DFT results

ZrSn3S7Te (P3m1, No. 156) was studied in BEEF-vdW (remark: doubtful: it relaxed to a cell whose proportions differ from the given one's by over 8%), where its N(E) within ~0.4 eV of EF equals 0.177 states/eV per atom. Ta3TiSi2 (Fmm2, No. 42) was studied in PBEsol, where its B0 equals 208 GPa. Nb2Pd3O8 (P-1, No. 2) was studied in HSE06, where its formation energy from the elements equals -1.62 eV atom⁻¹. Within rev-vdW-DF2, GaAl3P2Sb2 (P-4m2) (+1% uniaxial strain along [001]) is found to have a strain energy per atom of 0.517 meV per atom and a uniaxial stress (tension positive) of 0.651 GPa. Within r²SCAN, Ga4PAsSb2 (Amm2, No. 38) is found to have a cell volume per atom of 25.0 Å^3/atom. hexagonal BaBr2 (+1.5% axial strain in the [1-100] direction) was studied in GW (G0W0 from r²SCAN), where its calculated minimum direct band gap equals 6.039 eV. Within vdW-DF-cx, BiTeF (P3m1, No. 156) is found to have a harmonic mean of the directional hole effective masses of 0.397 m_0, an arithmetic mean of the Voigt and Reuss shear moduli of 17.09 GPa, a modulus of elasticity (Hill average) of 44.78 GPa, a C11 of 99.54 GPa and a C12 of 42.03 GPa. AgCs2Sb (Cmcm, No. 63) was studied in PET-OMat-S+D3(BJ) (machine-learned potential), where its elastic Debye temperature θD equals 119.8 K.